Computed values

1. gaseous [(LiCl)2]⁻, doublet, rearranged, anion of: lithium chloride dimer: ωB97X-D3(BJ) (remark: the ion is at best metastable) minimum Hirshfeld atomic charge q(Li) -0.24 e, most positive stockholder (Hirshfeld) charge of any Li atom 0.30 e, minimum Hirshfeld atomic charge q(Cl) -0.61 e, most positive stockholder (Hirshfeld) charge of any Cl atom -0.45 e, min. Hirshfeld spin on one Li atom 0.03, highest Hirshfeld spin population among the lithium atoms 0.94